We ran DFT (r2SCAN) on Se at the Sb position (next to 1 Al and 3 Ga) in GaAl₂AsSb₂ in P3m1, #156 (1 of 8 replaced) and found that its theoretical widest gap near the Fermi level is 0.329 eV and its theoretical gap between filled and empty levels is 0.000 eV.
We ran DFT (r2SCAN) on BaSrMgTeO₆ in F-43m, #216 and found that its theoretical widest gap near the Fermi level is 3.020 eV and its theoretical gap between filled and empty levels is 3.020 eV.
We ran r2SCAN0 on the mercury zinc telluride HgZnTe₂ in P6₃mc, #186 and found that its theoretical widest gap near the Fermi level is 1.692 eV and its theoretical gap between filled and empty levels is 1.692 eV.
When As at the Se position (next to 3 Mo) in W₃MoS₄Se₄ in P-6m2, #187 (1 of 12 replaced) is calculated with GFN1-xTB (tight binding), the theoretical widest gap near the Fermi level is 1.094 eV and the theoretical gap between filled and empty levels is 0.000 eV.
We ran optB88-vdW on the zirconium titanium oxide Zr₃TiO₈ in I-42m, #121 and found that its theoretical widest gap near the Fermi level is 3.402 eV and its theoretical gap between filled and empty levels is 3.402 eV.
We ran DFT (PBEsol) on Ge3Si in R3m and found that its theoretical widest gap near the Fermi level is 0.299 eV and its theoretical gap between filled and empty levels is 0.299 eV.
We ran hybrid DFT (HSE06) on P at the Se position in InGaSSe in P-6m2, #187 (1 of 8 replaced) and found that its theoretical widest gap near the Fermi level is 0.733 eV and its theoretical gap between filled and empty levels is 0.000 eV.
We ran HSE06@PBE on neutral antisite Ga on the In sublattice (site 2 of 3) in indium gallium aluminum nitride In₃Ga₂AlN₆ in Cm, #8 (36-atom supercell) and found that its theoretical widest gap near the Fermi level is 1.789 eV and its theoretical gap between filled and empty levels is 1.789 eV.